At the RPA+rSE@PBEsol//r2SCAN+rVV10 level, SiH4 adsorbed on amorphous Al2O3 with 7.2 F per nm² (coverage 0.90 per nm², intact) (remark: not checked against measurements; one small patch, and a learned potential made the glass; the surface is metastable, as it has a lower form) shows an adsorption energy, negative when adsorption is favourable of -0.43 eV.
At the HSE06-D3//r2SCAN+rVV10 level, HNEt2 adsorbed on α-cristobalite SiO2(101) with 2.4 OSiMe3 and 2.4 OH per nm² (coverage 0.61 per nm², intact) (remark: not checked against measurements; distant slab atoms move, so it may depend on the cell's size; one of several forms of this termination) shows an adsorption energy, negative when adsorption is favourable of -0.81 eV.
At the RPBE-D3//r2SCAN+rVV10 level, Si2Cl6 adsorption on NH2- and H-covered Si(100)-2×1, one NH2 and one H per dimer, all NH2 on the same side of the row (coverage 0.85 per nm², intact) (remark: not checked against measurements) shows an adsorption energy, negative when adsorption is favourable of -0.51 eV.
According to ωB97M-V//r2SCAN+rVV10, Si2Cl6* on m-HfO2(001) fluorinated with 7.6 bridging F per nm² (coverage 0.95 per nm², intact) (remark: not checked against measurements; partly dissociated, with a bond stretched by over 18%; one of several forms of this termination; the surface is metastable, as it has a lower form) has an adsorption energy, negative when adsorption is favourable of -2.27 eV.
At the RPBE//rev-vdW-DF2 level, MoO2Cl2 on CH3-precovered Mo(110) (3.6 CH3/nm²) (1.12 nm² cell) (remark: the same calculation in rev-vdW-DF2 missed its lab check on clean surfaces) shows a surface binding energy of the adsorbate, E_b (negative if bound) of -2.45 eV.
At the rev-vdW-DF2 level, trifluoroacetylacetone (enol) adsorbed on bare Ru(0001) (coverage 0.99 per nm², intact) (remark: the same calculation in r2SCAN+rVV10 missed its lab check) shows an adsorption energy, negative when adsorption is favourable of -2.07 eV.
At the rev-vdW-DF2 level, BCl3 on the Ti-ended clean TiN(111) slab (coverage 1.08 per nm², intact) (remark: the same calculation in r2SCAN+rVV10 missed its lab check; at best metastable, as a reacted form is lower in r2SCAN+rVV10) shows an adsorption energy, negative when adsorption is favourable of -2.93 eV.